First-principles data

crystal, symmetry, system, functional, remark, ionization energy [eV]
InClBr2, C2, "sheet, 2 layers", HSEsol, -, 8.31
In2GaAs3, Cmc21, "(100) surface, 12.3 Å film", r2SCAN, -, 5.16
Sr2CuOsO6, I4/m, "(100) surface, 10.7 Å film", r2SCAN+D3(BJ)-ATM, -, 4.80
tetragonal Ca2AsH(100) slab, P4/nmm, 6.5 Å film, PBEsol, -, 3.17
monoclinic NaH2I, P2_1/m, "free-standing 2D crystal, 3 layers", N12, -, 5.64
orthorhombic NaAuO2(100) slab, Cmcm, 9.0 Å film, HISS, -, 6.21
trigonal KCrS2(10-10) slab, P-3m1, 12.4 Å film, LDA, -, 3.76
Mo2Se3Te, -, "neutral selenium antisite on the tellurium site in a sheet, 36-atom cell", r2SCAN+D3(BJ)-ATM, doubtful, 5.62
rhombohedral InGaO2(11-20) slab, R-3m, 4.5 Å film, HSE06, -, 4.38
YAgSe2, P-421m, "(100) surface, 9.9 Å film", PBEsol, -, 5.80
orthorhombic Cd3Zn2S3Se2(100) slab, Imm2, 8.1 Å film, HSE06, -, 6.30
triclinic ScSe2, P-1, "free-standing 2D crystal, 1 layer", HSE06+D3, -, 6.72
tetragonal K2HgGeSe4(100) slab, I-42m, 11.9 Å film, BLYP, -, 4.96
monoclinic Cs2MoO2S2(001) slab, C2/c, 4.4 Å film, HSE06, -, 5.89
GaSBr, Pmn21, "sheet, 3 layers", rVV10, -, 6.60
Ga2Al3P3Sb2, Imm2, "(100) surface, 8.1 Å film", HSEsol, -, 5.71
tetragonal SrAl2Te4(100) slab, P4/nbm, 12.3 Å film, PBEsol, -, 5.52
monoclinic Ga3AlBAs5(010) slab, Cm, 3.9 Å film, sX-LDA, -, 5.89
monoclinic Ba2TaN3(001) slab, C2/c, 13.2 Å film, r2SCAN, -, 3.63
ZnWN2, P63/mmc, "(11-20) surface, 4.3 Å film", r2SCAN, -, 4.30
tetragonal NaLiSeO4(100) slab, I-4, 10.5 Å film, HSEsol, -, 8.71
tetragonal Ra2TeH2(101) slab, I4/mmm, 4.2 Å film, HSEsol, -, 3.68
tetragonal Cs5AuBr4(001) slab, I4/mmm, 18.0 Å film, HSE12, -, 5.00
SnGeSe2, -, sheet, HLE17, -, 5.53